{"formula": "interstitial O atom in the vicinity of the a-Al₂O₃/a-InGaZnO₄ interface", "case": "1.5 Å inside a-InGaZnO₄ from interface 1, coordinated by 1 O (q = +2) or by 1 Al and 1 Ga (q = -2)", "xc": "HISS", "remark": "one site in one model; one charge is only metastable; the glass itself may hold the carrier; includes a wider rearrangement of the stack; the defect moves or rebonds away from this site; not converged with the cell's size; its depth differs with its charge; the same calculation in HSE06 missed its lab check", "(-1/-2) charge transition level above the VBM of amorphous InGaZnO₄ [eV]": -0.09}
{"formula": "single oxygen vacancy with an added NH unit near the amorphous SiO₂/amorphous InGaZnO₄ heterointerface", "case": "1.3 Å into the a-InGaZnO₄ from interface 1", "xc": "TASK", "remark": "one site in one model; the glass itself may hold the carrier; the passivant doesn't stay bonded at the defect; includes a wider rearrangement of the stack; the same calculation in HSE06 missed its lab check", "(+3/0) charge transition level above the VBM of amorphous InGaZnO₄ [eV]": 0.18}
{"formula": "interstitial H near the interface of amorphous HfO2 on amorphous InGaZnO4", "case": "1.8 Å into the amorphous HfO2 from interface 1, bonded to 1 O at charge +1, bonded to 1 In + 1 Zn at charge -1", "xc": "HISS", "remark": "one site in one model; one charge is only metastable; its depth differs with its charge; the same calculation in HSE06 missed its lab check", "(+1/-1) charge transition level above the VBM of amorphous InGaZnO₄ [eV]": 4.60}